At the r²SCAN level, cleavage through a sheet of Te on Rh sites in the (111) plane of Rh in Fm-3m (4.0 Te per nm² or 1 per 4 primitive cells of the plane, neutral cell, cut between atomic planes 2.19 Å apart, with Te on the relaxed surface after cleaving) shows a Bader charge on Te of 0.22 e, a d_min(Te-Rh) of 2.587 angstrom and a vertical position of Te with respect to the outermost host atom (positive outward) of 0.85 angstrom.